Computed values

| formula | space group | method | result |
|---|---|---|---|
| Sn₄Pd₂Mn | R3̄m | DFT (r2SCAN) | maximum sphere-projected spin moment 3.97 Bohr magnetons |
| Ag₂TlF₆ | P2₁/c | DFT (r2SCAN) | Tl-6s N(EF) per eV per Tl atom 0.005; Tl-6p N(EF) per eV per Tl atom 0.013; Ag-4d N(EF) per eV per Ag atom 0.70; F-2p N(EF) per eV per F atom 0.10 |